Calculated properties

A-La<sub>2</sub>O<sub>3</sub>, O-site N adjacent to La-site Al | r2SCAN | pair binding energy for Al<sub>La</sub><sup>0</sup> + N<sub>O</sub><sup>1-</sup> → (Al<sub>La</sub>-N<sub>O</sub>)<sup>1-</sup> (isolated defects minus complex) 0.17 eV
NiPt<sub>3</sub>Si<sub>4</sub> in P2<sub>1</sub>/m, (10-1) surface plane, top layer PtSi, then Ni | r2SCAN | surface energy σ 1.63 J/m²
B<sub>6</sub>O in R-3m, (10-11) surface plane, top layer O, then 2 B, from the bulk band edges | HSE06 | ionization energy 6.65 eV
Ag<sub>2</sub>MgS<sub>4</sub>Sn in P-42m, Sn-on-Mg antisite defect, growth conditions most conducive to defect formation | r²SCAN with HSE06 band edges (remark: further charges may be stable) | defect formation enthalpy with the Fermi energy at midgap 1.02 eV
wurtzite BeO in P63mc, Cl on O's site | r²SCAN with HSE06 band edges | charge-state transition level (1+/0) referenced to the VBM 8.45 eV | charge-state transition level (1+/0) under the CBM 1.12 eV | charge-state transition level (0/1-) referenced to the VBM 8.47 eV | charge-state transition level (0/1-) under the CBM 1.10 eV
Cu2CdGeSe2S2 in C2, F on Se's site, in the growth that favours it most | r²SCAN with HSE06 band edges | defect formation enthalpy with the Fermi energy at midgap 1.22 eV
Ag0.75Cu1.25CdGeS4 in Pmn21, random alloy | r2SCAN | formation energy -0.48 eV per atom
orthorhombic PdTi martensite, neutral Pd vacancy, at the Pd-rich extreme | r2SCAN | energy of formation 2.60 eV